r²SCAN gives Mg14Ag13 in Pm-3m a shear modulus G of 34 GPa and a Young's modulus of elasticity of 88 GPa.

r²SCAN predicts that Cu2ZnSiTe2S2 in C2 has a shear modulus G of 32 GPa and a Young's modulus of elasticity of 83 GPa.

r²SCAN gives Hf8C4N in R-3m a shear modulus G of 88 GPa and a Young's modulus of elasticity of 224 GPa.

r²SCAN gives Tb3InC in Pm-3m a shear modulus G of 67 GPa and a Young's modulus of elasticity of 158 GPa.

r²SCAN+rVV10 predicts that ScRhIn in P-62m has a shear modulus G of 37 GPa and a Young's modulus of elasticity of 100 GPa.

r²SCAN predicts that Ag18NiN6Se5O18 in P3 has a shear modulus G of 11 GPa and a Young's modulus of elasticity of 30 GPa.

r²SCAN+rVV10 predicts that Sc4Sb3Te in Cmmm has a shear modulus G of 44 GPa and a Young's modulus of elasticity of 110 GPa.

r²SCAN predicts that Li2Cu3Si in R-3m has a shear modulus G of 47 GPa and a Young's modulus of elasticity of 119 GPa.

r²SCAN predicts that MgCd5 in P-62m has a shear modulus G of 20 GPa and a Young's modulus of elasticity of 52 GPa.

r²SCAN+rVV10 predicts that calcium dodecaboride in Fm-3m has a shear modulus G of 197 GPa and a Young's modulus of elasticity of 450 GPa.

r²SCAN predicts that PtSbTe in P2_13 has a shear modulus G of 44 GPa and a Young's modulus of elasticity of 114 GPa.

r²SCAN+rVV10 gives Rb2Sn2(NH3) in P21/c a shear modulus G of 7 GPa and a Young's modulus of elasticity of 18 GPa.

r²SCAN predicts that Ba3SrSb2O9 in P-1 has a shear modulus G of 32 GPa and a Young's modulus of elasticity of 85 GPa.

r²SCAN predicts that Ca3Al2Ge2 in Immm has a shear modulus G of 38 GPa and a Young's modulus of elasticity of 91 GPa.

r²SCAN predicts that antifluorite dicalcium silicide has a shear modulus G of 27 GPa and a Young's modulus of elasticity of 66 GPa.

r²SCAN gives Ni4GeSi3 in P2_1/m a shear modulus G of 85 GPa and a Young's modulus of elasticity of 220 GPa.